DFT results

| formula | system | functional | remark | result |
|---|---|---|---|---|
| hydroxylated monoclinic HfO2(-111), with 2.3 terminal OH and 2.3 bridging OH per nm² | C atom (bonded to 2 H, C and Ru) of intact adsorbed RuCpEt(CO)2, coverage 0.76 per nm² | HSE06 ΔSCF on r²SCAN+rVV10 geometries | not checked against measurements | core-level C 1s binding-energy shift (relative to C bonded to 2 H, C and Ru in gaseous RuCpEt(CO)2) -0.24 eV |
| α-cristobalite SiO₂(101) surface with 4.9 single silanol groups per nm² | C atom (in C4H10O2Sb; bonded to 2 H, O and C; C-O 1.44 Å, C-C 1.51 Å) of the adsorbed product of the step O-H* + Sb(OEt)3 → O-Sb(OEt)2* + EtOH, coverage 0.61 per nm² | r²SCAN ΔSCF on r²SCAN+rVV10 geometries | not checked against measurements; the product may have lower forms; less sure, as electrons probably drifted into a level that the hole pulls down | core-level C 1s binding-energy shift (relative to C bonded to 2 H, O and C in gaseous Sb(OEt)3) 0.17 eV; final-state (screening) part of the C 1s shift (relative to C bonded to 2 H, O and C in gaseous Sb(OEt)3) -0.49 eV |
| hydroxylated monoclinic ZrO2(-111), with 4.5 bridging OH per nm² | C atom (bonded to 3 H and C; C-C 1.53 Å; one of 2 alike) of intact adsorbed GaEt3, coverage 0.75 per nm² | HSE06 ΔSCF on r²SCAN+rVV10 geometries | not checked against measurements; a bond of the surface opens | C 1s chemical shift ΔE_b against C with 3 H and one C as neighbours in triethylgallium vapour -1.29 eV |
| hydroxylated α-Al2O3(0001), with 15.3 bridging OH per nm² | C atom (in a molecule with no bond to the surface; bonded to 2 H and 2 C; one of 2 alike) of intact adsorbed BuOH, coverage 0.73 per nm² | r²SCAN ΔSCF on r²SCAN+rVV10 geometries | not checked against measurements | core-level C 1s binding-energy shift (relative to C bonded to 2 H and 2 C in gaseous BuOH, a mean over 2 such atoms) -0.88 eV; initial-state part of the C 1s shift (relative to C bonded to 2 H and 2 C in gaseous BuOH, a mean over 2 such atoms) -0.03 eV; final-state (screening) part of the C 1s shift (relative to C bonded to 2 H and 2 C in gaseous BuOH, a mean over 2 such atoms) -0.85 eV |
| adsorbate-free β-Si₃N₄(0001) | C atom (in C5MoO5; bonded to O and Mo, and to N of the surface; C-O 1.27 Å, C-Mo 2.06 Å, C-surface N 1.44 Å) of reacted Mo(CO)6 (split into C5MoO5 (on N and Si) and CO (on N and Si)), coverage 0.67 per nm² | HSE06 ΔSCF on r²SCAN+rVV10 geometries | not checked against measurements; the surface is metastable, as it has a lower form; other products may be lower; less sure, as electrons probably drifted into a level that the hole pulls down | C 1s XPS binding-energy shift w.r.t. C bonded to O and Mo in gas-phase hexacarbonylmolybdenum(0) -0.77 eV |